Q: What does DFT (r2SCAN) give for SrCaIr3Rh (R-3m) (R-3m chemical order, 25% hetero-pairs)?
A: The mean atomic volume is 18.4 Å³/atom.

Q: What does DFT-LDA give for MnGa2 (I4/mmm)?
A: The mean atomic volume is 12.8 Å³/atom.